DFT results

Sr4LaZn5 [P4/mmm]
functional: r2SCAN meta-GGA
average Bader charge of Sr: 1.23 e
average Bader charge of La: 1.13 e
average Bader charge of Zn: -1.21 e